First-principles data

* Be7MgSi8N16 (space group P1, no. 1): DFT (r2SCAN) STH binding energy 0.53 eV, hole polaron level depth (ε_pol − E_VBM) 1.46 eV
* Hf3Ca2Sr4O10S2 (space group P21/c, no. 14): DFT (r2SCAN) STH binding energy 0.15 eV, hole polaron level depth (ε_pol − E_VBM) 1.10 eV